DFT results

| compound | symmetry | system | method | result |
|---|---|---|---|---|
| Pb5SnS2Te4 | No. 6 | (100) in-plane biaxial strain of -3.6% | DFT-PBEsol | frequency of the lowest Γ-point optical mode (negative values denote imaginary frequencies) 26.30 1/cm |
| Zn2C | No. 194 | using the Al2C cell parameters | DFT-HSE06 | frequency of the lowest Γ-point optical mode (negative values denote imaginary frequencies) -27.22 1/cm |
| In3Al3NP5 | No. 156 | uniaxial [1-100] strain of +1.5% | DFT-PBEsol | frequency of the lowest Γ-point optical mode (negative values denote imaginary frequencies) 36.75 1/cm |
| ordered Hf0.5Ti0.5SeTe | No. 164 | under uniaxial strain of +1.5% in the [11-20] direction, other dimensions fixed | HSE06+D3(BJ) | frequency of the lowest Γ-point optical mode (negative values denote imaginary frequencies) 34.83 1/cm |
| ordered Ga0.5Al0.5N | No. 166 | - | DFT-r2SCAN | frequency of the lowest Γ-point optical mode (negative values denote imaginary frequencies) 191.5 1/cm |
| ordered AgAlS1.5Se0.5 | No. 5 | - | DFT-r2SCAN | frequency of the lowest Γ-point optical mode (negative values denote imaginary frequencies) 29.90 1/cm; direction-averaged optical dielectric constant 5.474; static refractive index n(0) averaged over directions 2.340 |
| CaInO2I | C2/m | - | DFT-PBEsol | frequency of the lowest Γ-point optical mode (negative values denote imaginary frequencies) 45.29 1/cm; direction-averaged optical dielectric constant 4.518; static refractive index n(0) averaged over directions 2.126 |
| w-boron nitride | No. 186 | [1-100], [11-20] shear strain component = +3.38% | non-SCC DFTB (tight binding) | frequency of the lowest Γ-point optical mode (negative values denote imaginary frequencies) 461.1 1/cm |